The band of the antisymmetric deformation of CH3 bonded to O (4 modes per cell) at the reacting site after the step Si-H* + SiPh(OMe)3 → Si-SiPh(OMe)2* + MeOH on H-saturated Si(100)-2×1 (two H per dimer, one on each Si) (cell area 1.2 nm²) was studied in PBEsol (remark: not checked against measurements; the product may have lower forms), where its infrared intensity I⊥ (per cell, field perpendicular to the surface plane) equals 3.8 km/mol.
Within ωB97M-V//r2SCAN+rVV10, the reaction Si* + WCl6(g) → [1 W in Si's place, with 2 Cl adsorbed]* + SiCl4(g) at a top Si atom (originally bonded to 4 O) on a-SiO2, 1.4 free OH per square nanometre (1.45 nm² surface cell) (remark: not checked against measurements; a state may be metastable; another Si also takes a fifth neighbour, which the equation doesn't show; one patch of a glass that a learned potential made; the site is in a strained three-membered ring; the surface is metastable, as it has a lower form) is found to have an energy of reaction for the conversion of -1.67 eV.
a C dangling bond (three Si back bonds) near the interface of SiO2 with the polar faces of 4H-SiC (0.8 Å into the 4H-SiC from interface 2, the C face, (000-1), of 4H-SiC against SiO2, total charge 0, reaction: C• + H2S → C-SH + H) was studied in HISS (remark: one path at one site in one model; the bonds that change differ from those named; the end is hardly a minimum; not checked against measurements), where its energy of the final state with respect to the neutral dangling bond plus free H2S equals 2.71 eV.
Within HSE06, B on Al's site next to a vacancy of Al in wurtzite AlN (space group P63mc) (charge -1, spin 1, about C1 symmetry, nucleus: Al with 4 N at 1.87 to 1.93 Å, 3.02 Å from the atom with the most spin) is found to have a ²⁷Al nuclear quadrupole coupling constant (NQCC) of 5.36 MHz, a quadrupolar asymmetry parameter ηQ of 0.31, a N↑ − N↓ in the atom's Voronoi cell of 0.001 electrons, a l = 0 projected spin population in the atom's PAW sphere of -0.003 electrons, a spin-up minus spin-down p occupation in the atom's PAW sphere of -0.005 electrons and an integrated d spin density inside the atomic PAW sphere of 0.004 electrons.
Within HSE06 on r2SCAN geometries, an O vacancy holding one H (charge 0; as H on metal; the missing O was bonded to 3 In; nearest metals In at 2.1 Å, In at 2.2 Å, In at 2.3 Å, Ga at 3.0 Å and Zn at 3.4 Å) in amorphous oxide with a metal composition of In:Ga:Zn = 4:2:3 (remark: not checked against measurements; a learned potential made the glass; it may ionize in a larger cell; this form is never the stable one in HSE06) is found to have a standard deviation of the full EPR spectrum due to In, Ga and H hyperfine splittings of 645.3 mT, a standard deviation of the full EPR spectrum due to In, Ga and H hyperfine splittings excluding the largest-contributing nucleus of 21.8 mT and a spin participation ratio (as a fraction of a cell of about 170 atoms) of 0.029.
Within HSE06 on r2SCAN geometries, an O atom (bonded to 2 In, 1 Ga and 1 Zn; to 1 In, 1 Ga and 1 Zn without the defect; 3.81 Å from the defect) at interstitial H (charge +1; as a hydroxyl; nearest metals Ga at 2.3 Å, In at 2.7 Å, In at 2.7 Å, In at 2.9 Å and In at 2.9 Å) in amorphous oxide with a metal composition of In:Ga:Zn = 3:1:2 (remark: such values missed their lab check; a learned potential made the glass; includes a lasting rearrangement of the glass) is found to have a C_Q (e²qQ/h) of ¹⁷O of -3.20 MHz.
An O atom (bonded to 3 In and 1 Ga; 2.58 Å from the defect) at interstitial H (charge -1; as a hydroxyl; nearest metals In at 2.5 Å, In at 2.6 Å, In at 2.7 Å, Ga at 2.8 Å and Ga at 3.1 Å) in amorphous ternary oxide containing indium and gallium in a mole ratio of 2 to 1 was studied in r²SCAN (remark: such values missed their lab check; a learned potential made the glass; metals trap two of the electrons, and in HSE06 such forms are almost never as stable as charge +1; includes a lasting rearrangement of the glass), where its C_Q (e²qQ/h) of ¹⁷O equals -1.69 MHz and its ηQ equals 0.88.
Cl on O's site next to Y on Al's site in α-Al2O3 (space group R-3c) (charge 0, spin 1/2, about C1 symmetry, nucleus: O with 4 Al at 1.86 to 1.99 Å, 3.13 Å from the atom with the most spin) was studied in PBEsol on HSE06 geometries (remark: this charge is never the stable one), where its isotropic hyperfine parameter a for ¹⁷O equals -73.7 MHz, its axial component of the ¹⁷O hyperfine tensor, (A∥ − A_iso)/2 equals -1.32 MHz, its ¹⁷O CQ equals 1.73 MHz and its N↑ − N↓ in the atom's Voronoi cell equals 0.036 electrons.